| formula | system | theory | remark | thermodynamic threshold (T = 0 K) [eV] |
|---|---|---|---|---|
| gas-phase dissociative electron attachment e⁻ + ZnMe(Me-amd) → Zn(Me-amd)⁻ (rearranged) + CH3 | Me-amd: N,N'-dimethylacetamidinato | r²SCAN-D4//ωB97X-D3(BJ) | not checked against measurements | 1.64 |